Calculated properties

DFT-PBE predicts that alpha-Al4SiC4 has an E_form of -0.1 eV atom⁻¹.

r2SCAN+D4 predicts that TaAl2O5F (space group #12) has an E_form of -3.3 eV atom⁻¹.

DFT-PBE gives NiK2P2 (space group #63) an E_form of -0.5 eV atom⁻¹.

r2SCAN+U predicts that Fe2CuNa3O6 (space group #164) has an E_form of -1.6 eV atom⁻¹.

r2SCAN+rVV10 gives GaGe2As (space group #160) an E_form of -0.2 eV atom⁻¹.

r2SCAN+D4 predicts that LaWN3 (space group R3c) has an E_form of -1.3 eV atom⁻¹.

HSEsol predicts that AlInTe3 (space group #9) has an E_form of -0.5 eV atom⁻¹.

r2SCAN+D4 predicts that AuTeBr7 (space group #2) has an E_form of -0.3 eV atom⁻¹.

DFT-PBE gives BaCoIO6 (space group P312) an E_form of -1.2 eV atom⁻¹.

DFT (r2SCAN) gives CaWN2 (space group P63/mmc) an E_form of -1.1 eV atom⁻¹.

DFT (r2SCAN) predicts that sodium aluminium hydride (space group #36) (treated as non-magnetic) has an E_form of -0.2 eV atom⁻¹. Measurements on NaAlH4 (I41/a) find a formation enthalpy of -27 kcal/mol (298 K, crystalline).

DFT-PBE predicts that Cs2BaAsI (space group P63/mmc) has an E_form of -0.9 eV atom⁻¹.

DFT (r2SCAN) gives Zn3Si2S7 (space group #20) an E_form of -0.9 eV atom⁻¹.

DFT (r2SCAN) gives potassium monouranate (space group #139) an E_form of -2.9 eV atom⁻¹. In experiments on it, the formation enthalpy is -1921.3 kJ/mol (298 K).

DFT (r2SCAN) gives Ni3KP2 (space group #164) an E_form of -0.5 eV atom⁻¹.

DFT (r2SCAN) predicts that Mg5N2S2 (space group Ima2) has an E_form of -1.2 eV atom⁻¹.

DFT (r2SCAN) gives Sn3Pb2NbCs2 (space group #63) an E_form of -0.2 eV atom⁻¹.

r2SCAN+U gives iron sesquioxide (space group #12) an E_form of -1.6 eV atom⁻¹. As measured, Fe2O3 (haematite, R-3c) has a formation enthalpy of -824.2 kJ/mol (298.15 K).

r2SCAN+rVV10 gives Na2CuTe2 (space group I4/mmm) an E_form of -0.6 eV atom⁻¹.

DFT (r2SCAN) gives Pd5SrSb3 (space group #63) an E_form of -0.6 eV atom⁻¹.

DFT-PBE gives SnMnPd2 (space group #123) an E_form of -0.3 eV atom⁻¹.

hybrid DFT (HSE06) predicts that AuCsSe (space group #139) has an E_form of -0.8 eV atom⁻¹.

HSE06+D3 gives La2BaSBr4 (space group #140) an E_form of -2.2 eV atom⁻¹.

PBE0 predicts that lithium fluoroborate (space group #9) has an E_form of -3.1 eV atom⁻¹. In experiments on LiBF4 (P3121), the formation enthalpy is -1876 kJ/mol (298 K).

DFT (r2SCAN) predicts that chromium(IV) fluoride (space group #92) has an E_form of -2.7 eV atom⁻¹. As measured, CrF4 (phase not stated) has a formation enthalpy of -1247 kJ/mol (298 K).

r2SCAN+U predicts that FeMnAsO6 (space group #102) has an E_form of -1.6 eV atom⁻¹.

r2SCAN+U predicts that Ca2FeAlO5 (space group Ima2) has an E_form of -2.9 eV atom⁻¹. Experimentally, it has a formation enthalpy of -5080 kJ/mol for Ca4Al2Fe2O10 (298 K).

r2SCANh gives LaLuO3 (space group R-3) an E_form of -3.7 eV atom⁻¹.

DFT (r2SCAN) gives MoNbSi4 (space group #180) an E_form of -0.5 eV atom⁻¹.

r2SCAN+rVV10 predicts that Rb2YBrF4 (space group P4/mmm) has an E_form of -3.5 eV atom⁻¹.

hybrid DFT (HSE06) predicts that BaCuSF (space group P4/nmm) has an E_form of -2.2 eV atom⁻¹.

r2SCANh gives pyrochlore lutetium stannate an E_form of -2.8 eV atom⁻¹.